First-principles data

amorphous InGaZnO4, O atom (bonded to 3 In and 1 Ga; 3.69 Å from the defect) at interstitial H (charge +1; as a hydroxyl; nearest metals Ga at 2.5 Å, In at 2.6 Å, In at 2.7 Å, In at 2.9 Å and Ga at 2.9 Å) by DFT-r2SCAN (remark: not checked against measurements; a learned potential made the glass; includes a lasting rearrangement of the glass; without the cell's charged background, about 0.2 eV higher per unit of positive charge; with the core hole its sign may differ) -> initial-state chemical shift of the O 1s binding energy from its mean in the defect-free film 0.16 eV, initial-state chemical shift of the O 1s XPS binding energy from the same atom's defect-free value 0.04 eV
Nb-substituted R3m InGaZnO₄ (Ga-site fraction 6.25%, dopant density 7.7×10²⁰ cm⁻³), host crystal with unmixed Ga and Zn layers at its undoped r2SCAN lattice constants, regularly spaced neutral dopants on sites with mirror symmetry only, without spin-orbit effects by DFT-r2SCAN (remark: not checked against measurements; another form is close in energy, and other methods may prefer it; one dopant per cell can't show mixed charge states) -> n/N_D 1
Mo(C₆H₆)(CO)(a) → Mo(CO)(a) + C₆H₆(a) on the molybdenum (110) surface by optB88-vdW//rev-vdW-DF2 (remark: the same calculation in rev-vdW-DF2 missed its lab check; close to its periodic image, so may depend on the cell's size) -> E_a from the adsorbed reactant 0.68 eV
heavily doped InP (F-43m) with 3.7% substitution of In by Si ([Si] = 7.3×10²⁰ cm⁻³), periodic dopant array, charge state q = 0, cell fixed to the undoped r2SCAN+rVV10 lattice, no SOC by DFT-r2SCAN (remark: the same calculation in HSE06 missed its lab check) -> Moss–Burstein shift from rigid-band filling of the pure host to the same electron concentration 1.036 eV, optical mass m_opt of the unperturbed host bands filled to the same electron concentration 0.276 mₑ, unscreened intraband plasma energy ħω_p of the dopant-free host with the Fermi level rigidly shifted to the same electron density 1.90 eV
gas-phase reaction GaEtCl2 → GaEtCl + Cl by PBE0-D3(BJ) (remark: not checked against measurements) -> bond-breaking enthalpy at 298 K 418.7 kJ/mol, reaction entropy at 298 K and 1 bar 146 J/(mol K)
amorphous TiO₂ with 4.1 OH/nm², reaction Ru(tmm)(CO)3 → Ru(tmm)(CO)2* + CO (Ru(tmm)(CO)3 = tricarbonyl(trimethylenemethane)ruthenium) at a full inhibitor layer of 3-hexyne (bound by hexyne + H* → C6H11*; 2.7 per nm²), less one molecule per cell,, lateral cell area: 1.46 nm² by r²SCAN+rVV10 (remark: not checked against measurements; an unconfirmed saddle; one patch of a glass that a learned potential made) -> transition-state energy relative to the separated reactants 0.94 eV, activation barrier from the adsorbed state 1.66 eV, shift of the transition-state energy by the inhibitor, inhibited less uninhibited surface, each at its best site -0.04 eV
gaseous RuCpMe, name: (cyclopentadienyl)(methyl)ruthenium by binary-encounter-Bethe (BEB) theory on Hartree-Fock orbitals with an ωB97M-V threshold (remark: not checked against measurements; Hartree-Fock's electronic state may differ from DFT's) -> Maxwellian electron-impact ionization rate coefficient at T_e = 2 eV 1.1e-15 m³/s, Maxwellian electron-impact ionization rate coefficient at T_e = 3 eV 6.5e-15 m³/s, Maxwellian electron-impact ionization rate coefficient at T_e = 5 eV 3.4e-14 m³/s, Maxwellian electron-impact ionization rate coefficient at T_e = 10 eV 1.5e-13 m³/s
amorphous In-Ga-Zn oxide (In:Ga:Zn = 1:1:4), Zn atom (with a share of the trapped electrons; neighbours O at 2.04, 2.07 and 2.11 Å; nearest metal Zn at 2.67 Å; 1.57 Å from the defect) at an O vacancy holding one H (charge -1; as H on metal; the missing O was bonded to 1 Ga and 2 Zn; nearest metals Zn at 1.6 Å, Zn at 1.7 Å, Zn at 2.1 Å, Zn at 2.2 Å and Zn at 3.3 Å) by HSE06 ΔSCF on r²SCAN geometries (remark: not checked against measurements; a learned potential made the glass; it may ionize in a larger cell; metals trap two of the electrons, and in HSE06 such forms are almost never as stable as charge +1; includes a lasting rearrangement of the glass; without the cell's charged background, about 0.2 eV higher per unit of positive charge) -> XPS chemical shift ΔE_b of the Zn 2p level relative to its mean in the defect-free film -0.08 eV
F/α-cristobalite SiO₂(101) at a coverage of 4.9 nm⁻², etch step (*O)SiF3 + CHF3(g) → *OCHF2 + SiF4(g) (CHF3 breaking the last Si-O back bond; once the site has reacted with 2 HF), periodic slab with a lateral area of 1.63 nm² by r²SCAN+rVV10 (remark: charges from the smooth valence density) -> net Bader charge on the Si atom involved in the reaction at the transition state 3.30 e, net Bader charge on the O atom involved in the reaction at the transition state -1.53 e, net Bader charge on the C atom involved in the reaction at the transition state 1.60 e, net Bader charge on the F atom involved in the reaction at the transition state -0.84 e
gaseous SeI2, name: selenium diiodide by B2GP-PLYP-D3(BJ)//ωB97X-D3(BJ) (remark: not checked against measurements) -> IE_v 8.41 eV, IE_ad 8.42 eV, AEA 2.47 eV
an isolated pair of neutral S and I atoms, lowest electronic state found, head-on collision, by centre-of-mass energy by scalar-relativistic LDA (remark: not checked against measurements) -> minimum interatomic separation R_min in a collision at 1 eV 1.798 Å, minimum interatomic separation R_min in a collision at 3 eV 1.732 Å, minimum interatomic separation R_min in a collision at 10 eV 1.590 Å, minimum interatomic separation R_min in a collision at 30 eV 1.389 Å, minimum interatomic separation R_min in a collision at 100 eV 1.105 Å, minimum interatomic separation R_min in a collision at 300 eV 0.829 Å
the reaction SiBrCH3* → CH3* + SiBr* on Si-terminated NbSi2(10-12) by harmonic transition-state theory on rev-vdW-DF2 (remark: this method missed its lab check on barriers) -> lg(k_fwd/s⁻¹) at 200 °C 1.0, lg(k_fwd/s⁻¹) at 300 °C 3.0, lg(k_fwd/s⁻¹) at 400 °C 4.4, base-10 logarithm of the per-site reverse rate constant in s⁻¹ at 300 °C and unit coverages -1.4
Si(100) (2×1) reconstructed surface with every dimer atom capped by one H, reaction Si-H* + SiH2I2 → Si-I* + SiH3I, lateral cell area: 1.18 nm² by ωB97M-V//r²SCAN+rVV10 (remark: r2SCAN+rVV10 missed its lab check on barriers) -> activation barrier from the adsorbed state 1.56 eV, transition-state energy relative to the separated reactants 1.06 eV
SiO2 on Si0.75Ge0.25(001) strained to Si, Si dangling bond (backed by two Si and one Ge, a model of the Pb1 centre) near the interface, 1.0 Å into the Si0.75Ge0.25 from interface 1, total charge 0, reaction: Si-H + HF → Si-F + H2 by DFT-r2SCAN (remark: one path at one site in one model; not checked against measurements) -> ΔE_TS relative to a lone neutral passivated DB and HF gas 1.40 eV, reaction energy at infinite separation of reactants and products -0.85 eV
wurtzite GaN with Zn on 12.5% of the cation sites and W on 4.17% of the cation sites, stress-free, one quasi-random Ga40Zn6W2N48 cell by DFT-r2SCAN (remark: not checked against measurements) -> unit-cell dimension a 3.209 Å, unit-cell edge c 5.207 Å
the gas-phase dissociative electron attachment e⁻ + ReO(NMe2) → Re(NMe2)⁻ + O by ωB97M-V//ωB97X-D3(BJ) (remark: not checked against measurements) -> thermodynamic threshold energy at 0 K 6.10 eV